{"formula": "Al2B3N3Sb2", "sg": "R3m, no. 160", "xc": "LAK", "remark": "doubtful: it includes the strain energy of another functional's geometry", "ΔE_f [eV/atom]": 0.09}